1. CaAg6Al6 in Immm, No. 71: r2SCAN meta-GGA formation enthalpy -0.16 eV per atom